free-standing (001) slab of monoclinic (P21/c) HfO2 with 6 cation layers, added O coverage of 2 per 26 Å² on each face, bound as peroxide by r²SCAN+rVV10 (remark: not checked against measurements) -> mean bond length of O bound to 3 cations (at the surface) 2.05 Å, mean Bader charge of O bound to 3 cations (at the surface) -1.28 e, mean bond length of O bound to 4 cations (at the surface) 2.23 Å, mean Bader charge of O bound to 4 cations (at the surface) -1.36 e, mean bond length of peroxide O bound to 1 cation (at the surface) 2.01 Å, mean Bader charge of peroxide O bound to 1 cation (at the surface) -0.52 e
V_Si near the interface of a pseudomorphic Si0.5Ge0.5 epilayer on Si(001), 3.4 Å deep on the Si side of interface 1, 4 Si bonds at the site by HSE06 hybrid DFT (remark: one site in one model; the defect moves or rebonds away from this site; this method missed its lab check) -> effective correlation energy U (charge 0) 0.54 eV, effective correlation energy U (charge -1) 0.11 eV
polar orthorhombic (Pca21) ZrO2 with uncompensated vacancies on 3.12% of the O sites, (001) film at 0% biaxial strain, Zr32O62 cell, single domain, axis 1 the long one and 3 along the polarization as counted from fluorite by r2SCAN meta-GGA (remark: not checked against measurements) -> piezoelectric constant e33 -1.82 C/m², piezoelectric constant e31 -1.70 C/m², piezoelectric constant e32 -1.82 C/m², piezoelectric constant e15 -0.27 C/m², piezoelectric constant e24 0.72 C/m²
InP (F-43m), Se on P's site at the intrinsic stacking fault on (111), charge +1, relative to its site in the bulk on the polar fault's lower-energy side by r²SCAN (VASP) (remark: not checked against measurements; uncertain by about 0.005 eV from the potential step across the fault) -> site energy (0.4 Å from the fault's middle towards the anion face, in hexagonal stacking) 0.008 eV, site energy (3.0 Å from the fault's middle towards the cation face, in hexagonal stacking) -0.007 eV, site energy (3.9 Å from the fault's middle towards the anion face, in cubic stacking) 0.030 eV, site energy (10.7 Å from the fault's middle towards the anion face, in cubic stacking) 0.033 eV
zincblende Ge0.5Si0.5, Si-site Er, ordered supercell, defect charge +1, Er displaced from the lattice site after relaxation, defect density 1e20 cm^-3, excluding scattering by free carriers by HSE06 (partly with r²SCAN force constants) + T-matrix and Boltzmann transport (remark: the same calculation in r2SCAN missed its lab check on dopants that give free carriers; rough, as its electronic state depends on the k-points; the real, disordered material conducts heat much less well) -> lattice thermal conductivity at 200 K 34.7 W/(m K), lattice thermal conductivity at 400 K 22.0 W/(m K), lattice thermal conductivity at 600 K 17.6 W/(m K)
6-atom Pt cluster on bare β-Mo2N(001), energetically best mounded or standing shape by DFT (PBEsol) -> shortest Pt-Pt distance within the cluster 2.54 Å, shortest distance to a surface N atom 2.10 Å, net Bader charge on the cluster -2.80 e, net Hirshfeld spin moment on the cluster 0.0 μB, adhesion energy against the free cluster frozen in this shape (positive if bound) 21.51 eV
first transition state (TS1) of aqueous Si–N bond cleavage by H2O, assisted by NH3, in the Si(OH)3-NHSiH3 cluster model of silicon nitride, 3 further explicit waters, etchant at 1 mol/L, associative path; at this point: Si-O forms by B3LYP-D4/C-PCM -> Si-N distance (bond to the leaving group) 1.718 Å, magnitude of the imaginary frequency 111 cm-1, Si-O distance (forming bond) 2.254 Å, angle between the forming bond and the bond to the leaving group 80 degrees
a-Si3N4 (4.3 F nm⁻², 4.3 NH nm⁻²), etch step (*N)3SiF + H2O(g) → (*N)2SiF(OH) + *NH (H2O breaking the Si-N back bond), Si site, starting coordination 1 F (1.58 Å) + 3 N (1.73, 1.77, 1.80 Å), rupture of the 1.80 Å bond, lateral cell area 1.16 nm² by r²SCAN+rVV10 (remark: this method missed its lab check on barriers; a higher saddle may lie on the way; its edge-sharing tetrahedra may be unusually reactive; one patch of a glass that a learned potential made; one site of one small amorphous model; the surface is metastable, as it has a lower form) -> activation barrier (from the adsorbed state) 0.87 eV, transition-state energy (relative to the separated reactants) 0.23 eV, reverse barrier 1.92 eV
BAs (boron monoarsenide) (F-43m, no. 216), (111) intrinsic stacking fault, 3% tensile strain normal to the plane, including the work done against the constant normal stress by LDA on r²SCAN geometries (remark: not checked against measurements) -> fault energy -4.9 mJ/m²
Cl-terminated Si(100)-(2×1), one Cl per dimer atom, etch step (*Ge)2SiCl2 → the surface without it + SiCl2(g) (SiCl2 leaving; once the site has reacted with 1 Cl2; Ge in place of two of the site's Si neighbours), 1.18 nm² surface cell by RPBE//r²SCAN+rVV10 (remark: not checked against measurements; includes the strain of a crowded layer) -> reaction energy (to the adsorbed products, before desorption) -0.51 eV
untwisted bilayer MoS2 with stacking sequence AbA-AbA, P⊥ = 8 GPa, sites bottom → top, anions uppercase by optB86b-vdW (remark: not checked against measurements; sensitive to the choice of valence shells) -> energy (enthalpy) relative to AbA BcB stacking 320.08 meV per unit cell, interlayer spacing between the facing atomic planes 3.121 Å
dehydrated a-SiO2 (1.4 free OH nm⁻², strained and exposed Si), reaction O-H* + GeCl4 → O-GeCl3* + HCl, 1.45 nm² supercell by ωB97M-V//r²SCAN+rVV10 with a CCSD(T) cluster correction (remark: r2SCAN+rVV10 missed its lab check on barriers; one patch of a glass that a learned potential made; the slab has a lower form) -> transition-state energy (relative to the separated reactants) 0.71 eV
bcc Mo(111) with one adsorbed N atom per cell, 155 Å² surface cell by LAK + Boltzmann transport (remark: the same calculation in r2SCAN missed its lab check) -> diffuseness 1 - p of electron scattering (share of drift momentum lost, 0 if specular) 0.894, added resistivity times thickness per surface of a thick film 10.63 μΩ cm nm, diffuse-scattering cross-section per defect -8.4 Å², rise in resistivity times thickness over the clean surface's, scaled to one defect per nm² -0.99 μΩ cm nm
bare (0001) face of cobalt, MoO2Cl2 adsorbed on a full inhibitor layer of ethanol (bound by EtOH → C2H5O* + ½ H2; 5.4 per nm²), less one molecule per cell,, 1.47 nm² supercell by rev-vdW-DF2//r²SCAN+rVV10 (remark: not checked against measurements; the reference layer relaxed to a lower form) -> molecular adsorption energy (negative if bound) -1.90 eV
amorphous In-Zn-O with In:Zn = 1:3, H atom (of a hydroxyl; nearest O at 1.014 and 1.49 Å; its O has Zn at 1.97 Å (which has 4 O), Zn at 1.99 Å (5 O), Zn at 2.02 Å (3 O)) at interstitial H (charge -1; as a hydroxyl; nearest metals Zn at 2.2 Å, Zn at 2.3 Å, Zn at 2.4 Å, Zn at 2.6 Å and In at 2.8 Å) by LAK on r²SCAN geometries (remark: such values missed their lab check, which had only other elements; a learned potential made the glass; it may ionize in a larger cell; metals trap two of the electrons, and in HSE06 such forms are almost never as stable as charge +1) -> quadrupole coupling C_Q of ²H 0.156 MHz, field-gradient asymmetry η 0.07
amorphous In-Ga-Zn oxide (In:Ga:Zn = 1:1:2), O atom (bonded to 4 Zn at 1.94 to 2.01 Å), defect-free, quenched sample 3 by HSE06 on r²SCAN geometries (remark: such values missed their lab check; a learned potential made the glass; the sign means little, as η is near 1) -> quadrupole coupling C_Q of ¹⁷O -1.82 MHz